Calculated properties

MoO₂Cl₂ on Si-precovered Mo(110) (10.7 Si/nm²), cell cross-section 1.12 nm^2 by optB88-vdW//rev-vdW-DF2 (remark: the same calculation in rev-vdW-DF2 missed its lab check on clean surfaces; an adsorbed state may be short-lived; it may split as it lands) → change in adsorption energy from the clean surface (positive if weaker) 2.79 eV
iodine adatom layer on the Ti₅Si₃(0001) surface exposing both silicon and titanium, cell cross-section 1.44 nm^2 by rev-vdW-DF2 (remark: not checked against measurements; the program warned about an electronic state) → mean formation energy per adsorbate (0.7 per nm², against I2(g)) -2.96 eV, mean formation energy per adsorbate (1.4 per nm², against I2(g)) -2.97 eV, mean formation energy per adsorbate (3.5 per nm², against I2(g)) -2.27 eV, mean formation energy per adsorbate (5.6 per nm², against I2(g)) -1.82 eV, mean formation energy per adsorbate (6.9 per nm², against I2(g)) -1.59 eV
alpha-Al2O3 [R-3c], Ag on Al's site, in its lowest form at each charge by HSE06 (remark: not checked against measurements) → lowest principal value of the elastic dipole (positive if it expands the crystal) (charge -2, Fermi level at the valence band top) 9.0 eV, middle principal value of the elastic dipole (positive if it expands the crystal) (charge -2, Fermi level at the valence band top) 32.9 eV, highest principal value of the elastic dipole (positive if it expands the crystal) (charge -2, Fermi level at the valence band top) 32.9 eV
hydroxylated monoclinic ZrO2(-111), with 4.5 bridging OH per nm², tetrakis(dimethylamido)zirconium adsorbed on a full inhibitor layer of bis(dimethylamino)dimethylsilane (bound by SiMe2(NMe2)2 + H* → SiC4H12N* + C2H7N; 2.3 per nm²), 1.33 nm² cell by r2SCAN+rVV10 (remark: the reference layer relaxed to a lower form) → shortest distance from the molecule's N to an inhibitor's H 2.51 Å, height of the precursor's Zr above the undisturbed layer's top heavy atom 3.4 Å, net Bader charge of the adsorbed molecule 0.01 e
O-terminated TiN(111) (1 ML of O on the sites of the next N layer, with H on one third of the O atoms), C atom (bonded to 3 H and Al; one of 2 alike) of intact adsorbed AlMe2Cl, surface concentration Γ = 1.08 nm⁻² by PBEsol ΔSCF on r2SCAN+rVV10 geometries (remark: its lab check passed, but had no case like this; an idealized termination; the hole is probably overscreened in this small cell) → core-level C 1s binding energy (from the Fermi level, calibrated to one measured line) 283.81 eV
gas-phase oxidative addition Ir(acac)(cod) + H2O → IrH(acac)(cod)(OH), acac: acetylacetonate, cod: 1,5-cyclooctadiene by ωB97X-D3(BJ) → Hirshfeld charge on the Ir in the first reactant 0.20 e, O-H distance (reacting bond in the second reactant) 0.96 Å, O-H Mayer bond order (reacting bond in the second reactant) 1.00, Hirshfeld charge on the O in the second reactant -0.33 e
Co segregant at the Σ3 (111)[11̄0] STGB in bcc W, energetically preferred site, 0.70 nm² of boundary area per solute atom by r2SCAN → shortest Co-W distance from the solute 2.25 Å, Bader charge of the Co solute -0.69 e, Hirshfeld magnetic moment of the Co solute 0.00 μB, Voronoi volume of the Co solute 13.2 Å³
reduced-density amorphous InGaZnO₄ (ρ = 5.53 g cm⁻³), O atom (bonded to 1 Ga and 2 Zn; 3.91 Å from the defect) at interstitial H (charge +1; as a hydroxyl; nearest metals In at 2.5 Å, Zn at 2.6 Å, Zn at 2.8 Å, Ga at 2.9 Å and Zn at 3.2 Å) by r2SCAN (remark: not checked against measurements; a learned potential made the glass; without the cell's charged background, about 0.2 eV higher per unit of positive charge; with the core hole its sign may differ) → initial-state O 1s binding-energy shift (relative to its element's mean in the defect-free film) 0.04 eV, initial-state O 1s binding-energy shift (relative to the same atom without the defect) -0.31 eV
CuAu-ordered GaAlAs2 [P-4m2], interstitial W, an ordered alloy by r2SCAN → distance from the W atom to its nearest neighbour, Ga (charge +3) 2.67 Å, distance from the W atom to its nearest neighbour, Ga (charge +2) 2.59 Å, distance from the W atom to its nearest neighbour, Ga (charge +1) 2.55 Å, distance from the W atom to its nearest neighbour, Ga (charge 0) 2.52 Å
Hf(NH)I adsorbed on the Hf/N-terminated HfN(100) surface by optB88-vdW//rev-vdW-DF2 (remark: the same calculation in rev-vdW-DF2 missed its lab check; the program warned about an electronic state) → formation energy (against Hf(s), HI(g), NH3(g) and H2(g)) -3.64 eV
substitutional Br atom in the topmost atomic layer of the stepped Ru(101̄5) surface, structural relaxation displaces bromine from the site by r2SCAN+rVV10 on rescaled rev-vdW-DF2 geometries (remark: the same calculation in rev-vdW-DF2 missed its lab check on pure metals) → substitution energy (Br taken from gaseous HBr minus ½ H2, Ru returned to solid Ru) -1.71 eV, segregation energy (from the like site 3.9 Å deep, negative if this site is favored) -6.18 eV
gaseous CoH2, name: cobalt dihydride by binary-encounter-Bethe (BEB) theory on Hartree-Fock orbitals with an ωB97M-V threshold (remark: not checked against measurements; its ionization threshold is unsure; Hartree-Fock's electronic state may differ from DFT's) → peak total electron-impact ionization cross section 4.35 Å², electron energy at the peak of the ionization cross section 66 eV